Simulation summary

When Ba3SrMg2Si4O14 (space group Cm) is calculated with DFT (r2SCAN), the calculated electronic band gap is 5.2 eV.
We ran r²SCAN+D3(BJ) on C10F8N2 (space group #14) and found that its ΔEf is -0.7 eV per atom.